{"compound": "ordered Al0.5In0.5N", "space_group": "P4/mmm", "method": "SevenNet-0 (machine-learned potential)", "elastic Debye temperature θ_D [K]": 607.2}
{"compound": "Sc6C2Bi3", "space_group": "I4/mmm", "method": "DFT-LDA", "remark": "doubtful: it includes the strain energy of another functional's geometry", "formation energy per atom [eV per atom]": -0.72}
{"compound": "cesium rubidium osmium oxide (CsRbOsO4)", "space_group": "I-4", "method": "DFT (r2SCAN)", "bulk modulus [GPa]": 16}
{"compound": "barium lanthanum sulfide (BaLa5S8)", "space_group": "I-4", "system": "Ba_La^× (site 1 of 2), 28-atom host supercell, chemical potentials taken from the elemental phases", "method": "r²SCAN+D4", "E_form [eV]": -0.05}